We ran rev-vdW-DF2 on the reaction SiH4* → SiH3* + H* on Ni/Si-terminated NiSi(111) precovered with 1.9 (Cp) per nm² (cell cross-section 1.54 nm^2) (remark: the surface itself rearranges) and found that its Si–H distance in the transition state, breaking bond is 1.94 Å, its magnitude of the TS imaginary frequency with the slab atoms held fixed is 420 cm⁻¹, its Q_ads^TS (Bader, net) is -0.10 e and its E_ZPE(TS) − E_ZPE(IS) is -0.05 eV.
When MoOCl4(ads) → MoCl4(ads) + O(ads) on Mo(110) at a C2H5 precoverage of 3.6 nm⁻² (cell cross-section 1.12 nm^2) is calculated with harmonic transition-state theory on rev-vdW-DF2 (remark: this method missed its lab check on clean surfaces' barriers; the barrier may be too high, as the path starts above the reactants' lowest state; the layer rearranges into a higher form than its reference, and a lower one may exist; may be too fast, as any rise to the separated fragments isn't counted), the log10 of the reactive sticking coefficient at 300 °C, neglecting site blocking by the layer is 0.0.
When thermal ALD of Ni2Si on Ni-terminated δ-Ni2Si(100) (axes b < a < c) from Ni(dmap)2, then SiH3N(CH3)2 (doses: 10 Pa for 2 s then 100 Pa for 10 s, with 5 s purges, dmap: 1-dimethylamino-2-propoxide) is calculated with a mean-field microkinetic model on optB88-vdW//rev-vdW-DF2 (worse than guessing on published processes) (remark: this model missed its lab check; growth from the precursor alone may be false; the model has no sink for the precursor's carbon, so any that stays limits growth; saturation is unsure, as dense layers rebuild the surface; no growth of Ni2Si, with solid SiO2 favoured; that may be false, as this functional puts deposition too far uphill), the net Ni GPC at 100 °C is 0.00 atoms/nm², the net Si GPC at 100 °C is 0.00 atoms/nm², the net Ni GPC at 300 °C is 0.010 atoms/nm² and the net Si GPC at 300 °C is 0.020 atoms/nm².
When the reaction 19/3 AlI3(g) + 5 NiCl2(g) → Ni5Al3(s) + 10/3 AlCl3(g) + 19/2 I2(g) is calculated with optB88-vdW//rev-vdW-DF2 (remark: this method missed its lab check, putting depositions too far uphill), the electronic energy of reaction is -3.59 eV, the Gibbs free energy of reaction at 200 °C and 1 bar partial pressure of each gas is -3.14 eV, the Gibbs free energy of reaction at 300 °C and 1 bar partial pressure of each gas is -3.05 eV and the Gibbs free energy of reaction at 400 °C and 1 bar partial pressure of each gas is -2.94 eV.
When the reaction H2 → H* + H* (dissociative adsorption) on pristine α-Al2O3(0001) (periodic surface cell, 1.37 nm²) is calculated with r2SCAN+rVV10, the zero-point correction to E_a from the adsorbed state is 0.00 eV, the ZPE contribution to the saddle-point energy relative to the separated reactants is 0.11 eV, the zero-point vibrational energy (ZPVE) correction to the adsorption energy of the reactant before it reacts is 0.11 eV and the zero-point energy correction to the reaction energy from the separated reactants to the product is 0.22 eV.
When the gas-phase dissociative electron attachment e⁻ + AsHF → AsF⁻ + H is calculated with B2GP-PLYP-D3(BJ)//ωB97X-D3(BJ) (remark: not checked against measurements), the thermochemical onset at 0 K is 1.76 eV.
When a substrate-free HfO2 film 5 cation layers thick, cut parallel to the (100) plane of the antipolar Pbca crystal (Miller indices referred to a 10.0 × 5.2 × 5.0 Å cell, clean surface) is calculated with r2SCAN+rVV10 (remark: not checked against measurements), the mean cation–O bond length for 2-coordinate O on the lower-vacuum-level side is 2.02 Å, the mean Bader partial charge of O with cation coordination number 2 at the lower-vacuum-level termination is -1.28 e, the mean cation–O bond length for 3-coordinate O on the lower-vacuum-level side is 2.07 Å and the mean Bader partial charge of O with cation coordination number 3 at the lower-vacuum-level termination is -1.29 e.
When a single Ni adatom on a pseudomorphic Ni bilayer on the Cu(100) surface is calculated with transition-state theory on PBEsol (remark: not checked against measurements; the added element's arrangement is assumed), the jump rate per path along the easiest diffusion direction at 25 °C is 0.051 s⁻¹, the jump rate per path along the easiest diffusion direction at 100 °C is 31 s⁻¹, the jump rate per path along the easiest diffusion direction at 250 °C is 46000 s⁻¹ and the jump rate per path along the easiest diffusion direction at 400 °C is 2.6e+06 s⁻¹.
We ran HSE06-D3(BJ)//r2SCAN+rVV10 on tetrakis(dimethylamido)hafnium adsorbed on a full inhibitor layer of methanesulfonic acid (bound by MeSO3H + OH* → CH3SO3* + H2O; 3.4 per nm²) on a-SiO2 with a surface OH coverage of 4.1 per nm² (simulation cell cross-section 1.45 nm²) (remark: not checked against measurements; one patch of a glass that a learned potential made; the adsorbed precursor has a lower state, perhaps behind a barrier; the slab has a lower form) and found that its non-dissociative adsorption energy (negative if bound) is -0.88 eV.
When a Si atom (bonded to 2 Cl, and to 2 Si of the surface) of intact adsorbed SiCl2 on pristine p(2×2)-reconstructed Si(100) with buckled dimers (adsorbed at a surface density of 0.85 × 10¹⁴ per cm²) is calculated with r2SCAN ΔSCF on r2SCAN+rVV10 geometries (remark: not checked against measurements; at best metastable, as a reacted form is lower), the Si 2p3/2 CLS relative to Si coordinated to 2 Cl in an isolated SiCl2 molecule is -3.13 eV, the Si 2p3/2 XPS shift due to initial-state effects, relative to Si with 2 bonded Cl neighbors in SiCl2 vapor is 0.07 eV and the Si 2p3/2 core-level shift minus its initial-state part, relative to Si bonded to 2 Cl in gas-phase SiCl2 is -3.20 eV.
We ran HSE06 (partly with r2SCAN force constants) + T-matrix and Boltzmann transport on the O_P defect in gallium phosphide (GaP) (q = +1, n_def = 1 × 10²⁰ cm⁻³, no scattering by free carriers) (remark: the same calculation in r2SCAN missed its lab check on dopants that give free carriers; the defect's scattering is probably a little low) and found that its LTC at room temperature with the defect modelled solely by changes in interatomic force constants is 36.2 W/m·K.
When a Zn atom (bonded to 3 O at 1.94 to 2.00 Å and 1 In at 2.75 Å; 2.1 Å from the defect's centre; 1.5 Å into the amorphous In3GaZn2O8 from the interface) at an O vacancy with added 2 H (charge +2; 2.0 Å into the amorphous In3GaZn2O8 from the interface) in a stack of all-amorphous Al2O3-on-In3GaZn2O8 stack is calculated with PBEsol ΔSCF on HSE06 geometries (remark: atoms' shifts narrowly missed their lab check; one small model of the interface; includes a wider rearrangement of the stack; the passivant doesn't stay bonded at the defect), the E_B − ⟨E_B⟩ for Zn 2p (average taken inside the amorphous In3GaZn2O8 without the defect) is 0.58 eV, the initial-state (IS) core-level shift ΔE_IS of Zn 2p, with the mean binding energy inside the defect-free amorphous In3GaZn2O8 taken as zero is 0.92 eV and the Zn 2p final-state shift, referenced to the mean peak position in the interior of the pristine amorphous In3GaZn2O8 is -0.34 eV.